crystal  symmetry  case  theory  remark  result
trigonal V2N (divanadium nitride)  P-31m, no. 162  Hf incorporated on the vanadium sublattice  r²SCAN  -  Hf Bader charge 1.33 e; Hf site moment, m(Hf) 0 μ_B; relaxation volume ΔV_rel 7.3 Å³; closest Hf-N contact 2.10 Å
organosilicate glass (SiCOH) with CH3/Si = 1 (Si22C22O33H66 model)  -  reaction Si-CH3 + CH3OH → Si-OCH3 + CH4 of one molecule with one Si-CH3 bond, for one 1.85 Å Si–C bond selected for low product energy, attacked Si coordinated by 3 O and 1 C, leaving C by 3 H and 1 Si, at 111°, 111° and 112° to the breaking bond  r2SCAN+rVV10  this method missed its lab check on reaction energies; the glass is a bond-switching model  reaction Gibbs energy including by-product desorption to the gas phase at 25 °C and 1 bar of each gas -1.29 eV; reaction Gibbs energy including by-product desorption to the gas phase at 400 °C and 1 bar of each gas -1.16 eV; reaction Gibbs energy including by-product desorption to the gas phase at 900 °C and 1 bar of each gas -0.98 eV
cubic Y2O3  Ia-3  Mn on Y's site, charge +1, spin 3/2, on the Y site with 6 O at a mean 2.28 Å, about S6 symmetry, nucleus: Mn with 6 O at 1.99 to 2.00 Å, part of the defect and with the most spin  DD-PBE0 on HSE06 geometries  transition-metal guests' couplings missed their lab check; the orbital term is left out, and may be large  isotropic hyperfine constant a of ⁵⁵Mn -124 MHz; uniaxial hyperfine parameter b of manganese-55 (defined by A∥ = a + 2b) 6.90 MHz
(101) face of alpha-cristobalite SiO2 carrying 4.9 hydroxyls per square nanometre as single silanols  -  O atom (in C7H9MgO3; bonded to 2 O) of the adsorbed product of the step O-Mg(EtCp)* + O3 → O-Mg(EtCpO3)* (earlier: Mg(EtCp)2 binds at O-H and loses EtCp as EtCpH), adsorbed at an areal density of 0.61/nm²  r2SCAN ΔSCF on r2SCAN+rVV10 geometries  not checked against measurements; the product may have lower forms  initial-state part of the O 1s shift (relative to O bonded to 2 O in gaseous O3) -5.90 eV
monoclinic hafnium dioxide  -  S incorporated on the O sublattice complexed with the O vacancy, charge -1, spin 1/2, on the O site with 3 Hf at a mean 2.08 Å and the O site with 3 Hf at a mean 2.08 Å, about C1 symmetry, nucleus: Hf with 6 O at 2.03 to 2.30 Å and 1 S at 3.32 Å, 3.87 Å from the atom with the most spin  HSE  hardly checked against measurements for such a metal; this charge is never the stable one; the orbital term is left out, and may be large; the isotropic part lacks core polarization  ¹⁷⁷Hf principal hyperfine coupling constant (smallest in magnitude) -27.1 MHz; ¹⁷⁷Hf A-tensor eigenvalue of intermediate magnitude -27.6 MHz; ¹⁷⁷Hf A-tensor eigenvalue of largest magnitude -30.7 MHz
Ge on Si's site near the interface of pseudomorphic Si0.5Ge0.5 on Si(001)  -  3.4 Å into the Si from interface 1, at a site bonded to 4 Si, Fermi level at the VBM of Si0.5Ge0.5, against Ge and Si  HSE  one site in one model; not checked against measurements  formation energy for a defect charge of 0 0.04 eV
amorphous indium-gallium oxide (3:1 In:Ga)  -  Ga atom (neighbours O at 1.83, 1.84, 1.91 and 1.97 Å; nearest metal Ga at 3.17 Å; 2.04 Å from the defect) at an O vacancy (charge +2; the missing O was bonded to 3 In and 1 Ga; nearest metals Ga at 2.0 Å, In at 2.3 Å, In at 2.7 Å, In at 2.8 Å and In at 3.1 Å)  LAK ΔSCF on r2SCAN geometries  not checked against measurements; a learned potential made the glass; without the cell's charged background, about 0.2 eV higher per unit of positive charge  core-electron binding energy shift ΔCEBE of Ga 2p from the Ga mean in the defect-free film 0.58 eV
amorphous gallium-zinc oxide (1:5 Ga:Zn)  -  O atom (bonded to 4 Zn; 2.93 Å from the defect) at an O vacancy holding one H (charge +1; as H on metal; the missing O was bonded to 4 Zn; nearest metals Zn at 1.6 Å, Zn at 2.0 Å, Zn at 2.1 Å, Zn at 2.9 Å and Zn at 3.5 Å)  HSE06 on r2SCAN geometries  such values missed their lab check; a learned potential made the glass  C_Q (e²qQ/h) of ¹⁷O 1.57 MHz
hexagonal Co (cobalt)  P63/mmc, no. 194  cleavage along the (10-11) plane, cut across the 1.56 Å interlayer gap  r2SCAN on rescaled PBEsol geometries  not checked against measurements  work of cleavage into two relaxed (1×1) surfaces 5.05 J/m2; unrelaxed work of separation (both surfaces combined) 5.07 J/m2; ideal cleavage strength (rigid separation, estimated at the opening where the PBEsol stress peaks) 32.3 GPa
a-InGaZnO (In:Ga:Zn = 1:3:6)  -  O atom (bonded to 2 Ga and 1 Zn; to 2 Ga and 2 Zn without the defect; 2.70 Å from the defect) at interstitial H (charge -1; as a hydroxyl; nearest metals Zn at 2.4 Å, Ga at 2.4 Å, Ga at 2.6 Å, Ga at 2.8 Å and Zn at 3.1 Å)  LAK on r2SCAN geometries  such values missed their lab check; a learned potential made the glass; metals trap two of the electrons, and in HSE06 such forms are almost never as stable as charge +1  C_Q (e²qQ/h) of ¹⁷O 3.86 MHz
diamond (carbon)  -  substitutional Al complexed with substitutional N, ground-state structure at each charge state q  HSE  -  formation energy change ΔE_form at the VBM for defect charge +1 and a -1.5% hydrostatic change in cell volume 413 meV; formation energy change ΔE_form at the VBM for defect charge +1 and a +1.5% hydrostatic change in cell volume -404 meV; formation enthalpy change of the defect in charge state +1 with uniaxial loading along [110] to -1% strain, preferred orientation, Fermi energy at the valence-band edge 237 meV
amorphous indium-gallium oxide (1:2 In:Ga)  -  O atom (bonded to 3 Ga; 3.33 Å from the defect) at interstitial H (charge +1; as a hydroxyl; nearest metals Ga at 2.3 Å, Ga at 2.7 Å, In at 2.7 Å, Ga at 2.8 Å and Ga at 2.9 Å)  HSE06 on r2SCAN geometries  such values missed their lab check; a learned potential made the glass; includes a lasting rearrangement of the glass  C_Q (e²qQ/h) of ¹⁷O 6.72 MHz